* short-circuited W(110)/Pca2_1-ZrO2(001)/W(110) heterostructure, 8 cation planes thick, bcc W strained to fit the film, abrupt single-domain model, polarization counted from cubic fluorite, with 1/2 F added for each outermost cation at its top interface, polarized away from the top interface: PBEsol on r²SCAN+rVV10 geometries (remark: not checked against measurements; includes any change in the interface's reconstruction) energy change from the stoichiometric interface (relative to F2 at 0 K, uncorrected) -3.68 eV per F added